compound & method & remark & activation enthalpy at 298 K (one step) [kJ/mol] \\
\hline
gas-phase reaction Ta(NEt)Et3 → Ta(NEt)HEt2 + C2H4 & r2SCAN-D4//ωB97M-V & not checked against measurements; the saddle lies below the separated products & 114.0 \\